First-principles data

Formula  Space group  Case  Method  Mean in-plane tensile surface stress [N/m]
yttrium tin telluride (Y4SnTe3)  #139  (101)-oriented surface, top layer a half layer of YTe, then YTe and YSn  r2SCAN+rVV10  0.9
manganese chromium sulfide (Mn3CrS6)  #148  (10-10)-oriented surface, top layer Mn3CrS6, then Mn3CrS6  r2SCAN  0.2
zirconium chromium silicide (ZrCrSi2)  #55  (110)-oriented surface, top layer 2 Si, then 2 Zr  r2SCAN  1.4
TmPdGa2  Cmcm  (010) surface, ending in Pd over 2 Ga  r2SCAN  1.0
La2ZnTiO6  P21/c  (10-1) surface, ending in O over O and O  r2SCAN  2.4
intermetallic Rh2CrSn  #139  (101)-oriented surface, top layer a half layer of Cr, then Rh  r2SCAN  1.0
intermetallic Zr5CuBi3  #193  (11-20)-oriented surface, top layer Zr, then 2 Bi  r2SCAN  1.7
CuAl2-type Ta2Ni  -  (101)-oriented surface, top layer Ta, then Ni  r2SCAN  2.9
L12 Ni3Sn  #221  (110)-oriented surface, top layer a half layer of NiSn, then 2 Ni  r2SCAN  1.6
intermetallic Ti6Mo2Zn  #12  (010)-oriented surface, top layer Ti6Mo2Zn, then Ti6Mo2Zn  r2SCAN  1.6
lanthanum titanium germanide (LaTiGe3)  #194  (10-10)-oriented surface, top layer Ge, then La  r2SCAN  2.0
Y2SiSe  #141  (001)-oriented surface, top layer Y2SiSe, then Y2SiSe  r2SCAN  1.4
intermetallic Nb2W3Mo2  #166  (10-11)-oriented surface, top layer Nb, then Mo  r2SCAN  2.8
intermetallic Ho5Mg24  #217  (110)-oriented surface, top layer 2 Mg, then HoMg2  r2SCAN  0.3
calcium magnesium copper arsenide (Ca3Mg2Cu2As4)  #164  (0001)-oriented surface, top layer Mg, then As  r2SCAN  0.7
Mg2SeS  #166  (10-11)-oriented surface, top layer a half layer of Se, then Mg  r2SCAN  0.7
SrMn2As2  I4/mmm  (103) surface, ending in Mn over As  r2SCAN  1.0
Mg5CoO6  C2/m  (10-1) surface, ending in Mg5CoO6 over Mg5CoO6  r2SCAN+U  3.6
CaLa3O4Se3  #38  (100)-oriented surface, top layer a half layer of LaOSe, then LaO  r2SCAN  1.0
intermetallic LaPdAl4  #63  (100)-oriented surface, top layer LaPdAl4, then LaPdAl4  r2SCAN  2.0
iron aluminum silicide (FeAlSi2)  #63  (001)-oriented surface, top layer Si, then FeAl  r2SCAN  -1.4
Ba2WO5  Pnma  (100) surface, ending in BaO2 (out of BaWO2) over O, W (out of BaWO2) and BaO  r2SCAN  0.4
platinum indium phosphide (Pt5InP)  #123  (001)-oriented surface, top layer a half layer of P, then 2 Pt  r2SCAN  1.4
mercury zinc sulfide (Hg2ZnS3)  #156  (11-20)-oriented surface, top layer Hg2ZnS3, then Hg2ZnS3  r2SCAN  0.5
barium tantalum oxide (Ba3Ta5O15)  #127  (100)-oriented surface, top layer O (out of TaO2), then TaO (out of TaO2) and Ba  r2SCAN  0.3
calcium iron oxide (Ca2Fe9O13)  #12  (001)-oriented surface, top layer a half layer of O, then Fe  r2SCAN  1.2
titanium telluride (Ti3Te5)  #2  (310)-oriented surface, top layer Ti3Te5, then Ti3Te5  r2SCAN+rVV10  -0.1
titanium niobium carbide (Ti4NbC4)  #87  (110)-oriented surface, top layer a half layer of Nb, then TiC  r2SCAN  1.2
Ce3CI5  #2  (001)-oriented surface, top layer I, then I and I  r2SCAN  0.0
hafnium tin sulfide (Hf3Sn2S8)  #12  (31-1)-oriented surface, top layer S, then S and Hf  r2SCAN  0.4
calcium zinc silicide (Ca2ZnSi3)  #69  (111)-oriented surface, top layer 2 Si, then 2 Ca  r2SCAN  0.9
copper magnesium oxide (CuMg4O5)  #139  (110)-oriented surface, top layer CuMg4O5, then CuMg4O5  r2SCAN  3.9